Benchmark for NiAs-type FeS (P63/mmc)

Cohesive energy. Calculations give 4.24 eV/atom with r²SCAN and 4.34 eV/atom with r2SCAN+rVV10. In the lab it is 4.14 eV per atom (NiAs type).

Density. Calculations give 4.87 g/cm³ with r²SCAN and 4.93 g/cm³ with r2SCAN+rVV10. Experiment gives 4.84 g/cm³ (NiAs type) and 4.7 g/cm³ (hexagonal, 300 K).